Na3TiCl6 (P21/c, No. 14) by r2SCAN+U shifted to the HSE06 gap → direct absorption edge (α = 1 μm⁻¹) 2.92 eV, calculated E_onset − Eg 0.17 eV, direct absorption edge (α = 10 μm⁻¹) 4.70 eV, optical absorption coefficient for vertical transitions at a wavelength of 589 nm 0.00 per μm, η_max of an ideal 0.5 μm thick solar cell (direct transitions only) 1.9 %
C2O2N2Br2 (P212121, No. 19) by r2SCAN+rVV10 shifted to the HSE06 gap → direct absorption edge (α = 1 μm⁻¹) 4.15 eV, calculated E_onset − Eg 0.02 eV, direct absorption edge (α = 10 μm⁻¹) 4.20 eV, optical absorption coefficient for vertical transitions at a wavelength of 589 nm 0.00 per μm, η_max of an ideal 0.5 μm thick solar cell (direct transitions only) 0.0 %
Ca2CoF7 (Pnma) by r2SCAN+U shifted to the HSE06 gap → direct absorption edge (α = 1 μm⁻¹) 4.40 eV, calculated E_onset − Eg 0.02 eV, direct absorption edge (α = 10 μm⁻¹) 5.20 eV, optical absorption coefficient for vertical transitions at a wavelength of 589 nm 0.00 per μm, η_max of an ideal 0.5 μm thick solar cell (direct transitions only) 0.0 %
Rb3PrPm2O6 (C2/m, No. 12) by r2SCAN shifted to the HSE06 gap (remark: 4f levels left out) → direct absorption edge (α = 1 μm⁻¹) 4.92 eV, calculated E_onset − Eg 0.08 eV, direct absorption edge (α = 10 μm⁻¹) 5.31 eV, optical absorption coefficient for vertical transitions at a wavelength of 589 nm 0.00 per μm, η_max of an ideal 0.5 μm thick solar cell (direct transitions only) 0.0 %
CaC2 (Immm, No. 71) by r2SCAN shifted to the HSE06 gap → direct absorption edge (α = 1 μm⁻¹) 4.06 eV, calculated E_onset − Eg 0.27 eV, direct absorption edge (α = 10 μm⁻¹) 4.81 eV, optical absorption coefficient for vertical transitions at a wavelength of 589 nm 0.00 per μm, η_max of an ideal 0.5 μm thick solar cell (direct transitions only) 0.0 %
C10H22N4S2 (P21/c, No. 14) by r2SCAN+rVV10 shifted to the HSE06 gap → direct absorption edge (α = 1 μm⁻¹) 5.44 eV, calculated E_onset − Eg 0.12 eV, direct absorption edge (α = 10 μm⁻¹) 5.77 eV, optical absorption coefficient for vertical transitions at a wavelength of 589 nm 0.00 per μm, η_max of an ideal 0.5 μm thick solar cell (direct transitions only) 0.0 %
K2Pt(CN)4Cl2 (P21/c, No. 14) by r2SCAN shifted to the HSE06 gap → direct absorption edge (α = 1 μm⁻¹) 4.32 eV, calculated E_onset − Eg 0.35 eV, direct absorption edge (α = 10 μm⁻¹) 5.13 eV, optical absorption coefficient for vertical transitions at a wavelength of 589 nm 0.00 per μm, η_max of an ideal 0.5 μm thick solar cell (direct transitions only) 0.0 %
C9H14O3 (P-1, No. 2) by r2SCAN+rVV10 shifted to the HSE06 gap → direct absorption edge (α = 1 μm⁻¹) 4.74 eV, calculated E_onset − Eg 0.23 eV, direct absorption edge (α = 10 μm⁻¹) 5.27 eV, optical absorption coefficient for vertical transitions at a wavelength of 589 nm 0.00 per μm, η_max of an ideal 0.5 μm thick solar cell (direct transitions only) 0.0 %
YHCl2 (P63/mmc, No. 194) by r2SCAN+rVV10 shifted to the HSE06 gap → direct absorption edge (α = 1 μm⁻¹) 5.37 eV, calculated E_onset − Eg 0.00 eV, direct absorption edge (α = 10 μm⁻¹) 5.48 eV, optical absorption coefficient for vertical transitions at a wavelength of 589 nm 0.00 per μm, η_max of an ideal 0.5 μm thick solar cell (direct transitions only) 0.0 %
RbGaHfBr6 (P-31c, No. 163) by r2SCAN+rVV10 shifted to the HSE06 gap → direct absorption edge (α = 1 μm⁻¹) 3.56 eV, calculated E_onset − Eg 0.01 eV, direct absorption edge (α = 10 μm⁻¹) 3.56 eV, optical absorption coefficient for vertical transitions at a wavelength of 589 nm 0.00 per μm, η_max of an ideal 0.5 μm thick solar cell (direct transitions only) 1.0 %
Mn2AtBr3 (P-3m1, No. 164) by r2SCAN+U+rVV10 shifted to the HSE06 gap → direct absorption edge (α = 1 μm⁻¹) 4.09 eV, calculated E_onset − Eg 0.78 eV, direct absorption edge (α = 10 μm⁻¹) 4.53 eV, optical absorption coefficient for vertical transitions at a wavelength of 589 nm 0.00 per μm, η_max of an ideal 0.5 μm thick solar cell (direct transitions only) 0.1 %
AgCdF4 (I4/mcm, No. 140) by r2SCAN shifted to the HSE06 gap → direct absorption edge (α = 1 μm⁻¹) 3.13 eV, calculated E_onset − Eg 0.01 eV, direct absorption edge (α = 10 μm⁻¹) 3.14 eV, optical absorption coefficient for vertical transitions at a wavelength of 589 nm 0.00 per μm, η_max of an ideal 0.5 μm thick solar cell (direct transitions only) 1.4 %